Calculated properties

Calculations on a bilayer of GaSe-type In2SSe (Se-In-In-S from the bottom) on GaSe-type In2SSe (S-In-In-Se from the bottom) sliding from AbbA BaaB to AbbA CbbC stacking (stacking listed bottom to top, anions in uppercase) with rev-vdW-DF2 (remark: not checked against measurements) yield a lattice constant a (taken from the isolated layer and kept fixed) of 3.957 Å. Calculations on a vacuum-separated ZrO<sub>2</sub> (011) slab containing 8 cation planes and constructed from the non-centrosymmetric orthorhombic structure (space group Pca2_1) (bulk P along [001], NH-substituted surfaces (1 O replaced per 38 Å² on each)) with HSE06 on r2SCAN+rVV10 geometries (remark: not checked against measurements; the bare film is only metastable; it may have no barrier to the lower form; sensitive to the arrangement of H; only metastable) yield an ionization energy shift with respect to the bare film (referenced to the bulk band edge, average of both faces) of -0.10 eV. Calculations on an O atom (neighbours Zn at 1.93 Å (which has 4 O), Zn at 2.02 Å (4 O), In at 2.18 Å (6 O), In at 2.29 Å (4 O); 3.2 Å from the defect) at an O vacancy holding one H (charge -1; as H on metal; the missing O was bonded to 2 In and 2 Zn; nearest metals Zn at 1.9 Å, In at 2.1 Å, In at 2.3 Å, Zn at 2.7 Å and Zn at 3.2 Å) in amorphous indium zinc oxide with an atomic In:Zn ratio of 1:2 with LAK on r2SCAN geometries (remark: such values missed their lab check; a learned potential made the glass; it may ionize in a larger cell; metals trap two of the electrons, and in HSE06 such forms are almost never as stable as charge +1) yield a ¹⁷O NMR quadrupolar coupling parameter C_Q of 2.81 MHz and a quadrupole asymmetry parameter η of 0.26. With transition-state theory on r2SCAN+rVV10, we obtain for the reaction OH* + N2H4 → NHNH2* + H2O (surface group's replacement) on hydroxylated (010) surface of β-Ga<sub>2</sub>O<sub>3</sub> with terminal and bridging OH densities of 5.8 and 5.8 nm⁻², respectively (periodic surface cell, 1.37 nm²) (remark: not checked against measurements; the barrier may be largely the molecule's release from another site; the products lie above the transition state) a log10 of the gas-surface reaction rate in s⁻¹ per free site at a reactant gas pressure of 1 Torr and 400 °C of 3.9, a lg(k/s⁻¹), adsorbed state → TS, at 100 °C of -1.3, a lg(k/s⁻¹), adsorbed state → TS, at 200 °C of 1.6, a lg(k/s⁻¹), adsorbed state → TS, at 300 °C of 3.5 and a lg(k/s⁻¹), adsorbed state → TS, at 400 °C of 4.9. With G0W0@ωB97X-D3(BJ)//ωB97X-D3(BJ), we obtain for gaseous Zr(NEtMe)2 (name: bis(ethylmethylamido)zirconium) (remark: not checked against measurements; a ground state's spin is unsure; spin-contaminated) an ionization energy of occupied level 13, counted from the highest, degenerate levels grouped of 15.6 eV, an ionization energy of occupied level 14, counted from the highest, degenerate levels grouped of 15.9 eV, an ionization energy of occupied level 15, counted from the highest, degenerate levels grouped of 19.2 eV, an ionization energy of occupied level 16, counted from the highest, degenerate levels grouped of 21.5 eV, an ionization energy of occupied level 17, counted from the highest, degenerate levels grouped of 23.9 eV and an ionization energy of occupied level 18, counted from the highest, degenerate levels grouped of 27.0 eV. With LC-ωPBE-D3(BJ)/SMD//B3LYP-D4, we obtain for aqueous H<sub>2</sub>SO<sub>5</sub> oxidation of the Si-C bond in a Si(OH)F<sub>2</sub>-CH<sub>3</sub> cluster representing low-k SiCOH (3 extra waters included explicitly, relative to the preassociated etchant at 1 M, multistep oxidation path) (remark: this method missed its lab check; B3LYP-D4 and ωB97M-V disagree, so the saddle may be misplaced) a Δ‡G at 25 °C (greatest increase from the reactants or any preceding local minimum) of 171.2 kJ/mol and a log10 of the Eyring rate constant per bond (s⁻¹) at 25 °C and 1 M preassociated etchant of -17.2. With r2SCAN+rVV10, we obtain for a bilayer of ZrSSe (Se-Zr-S from the bottom) on ZrSSe (S-Zr-Se from the bottom) in AbC CaB stacking (sites lettered from the bottom, anions in capitals) (remark: not checked against measurements) a total energy referenced to the AbC AbC stacking order of 83.54 meV per unit cell and an interlayer spacing d (between the facing atomic planes) of 3.714 Å. Calculations on an O atom (bonded to 3 Ga at 1.81 to 1.90 Å) in amorphous InGaZnO_x (In/Ga/Zn molar ratio 2/3/1) (quenched sample no. 6, free of defects) with LAK on r2SCAN geometries (remark: such values missed their lab check; a learned potential made the glass) yield a ¹⁷O NMR quadrupolar coupling parameter C_Q of 5.61 MHz. Calculations on (100) cleavage through a layer of substitutional Sn on Fe sites in cubic Fe in Im-3m (Γ_Sn = 3.22 nm⁻² (1 per 4 primitive 2D cells), cell charge q = 0, cleaved between atomic planes spaced by 1.39 Å) with DFT-PBEsol yield an unrelaxed E<sub>sep</sub> (opening δ = 2.2 Å) of 4.513 J m⁻² and an ideal work of separation (rigid, fully separated) of 5.140 J m⁻². Calculations on the carbon-depositing step CCN* → CN* + C* on the (111) face of platinum with rev-vdW-DF2 (remark: not checked against measurements) yield a ΔE<sub>rxn</sub> (species adsorbed separately) of 0.31 eV. Calculations on randomly placed Cl atoms on Al sites in Al₃Sc in Pm3̄m (5.8 per 100 lattice sites, or 8% of the Al sites) with r2SCAN on PBEsol geometries (remark: many defects may have changed form on relaxing) yield an estimated relative weight of Sc states in the Fermi-level PDOS of 65 %, an estimated relative weight of Al states in the Fermi-level PDOS of 30 % and an estimated relative weight of Cl states in the Fermi-level PDOS of 5 %. Calculations on the gas-phase reaction [ZnCl(OAc)]2 → 2 ZnCl(OAc) with ωB97M-V//PBE0-D3(BJ) (remark: not checked against measurements) yield a ΔG<sub>rxn</sub> at 500 K and 1 bar of 21 kJ/mol and a ΔG<sub>rxn</sub> at 700 K and 1 bar of -17 kJ/mol.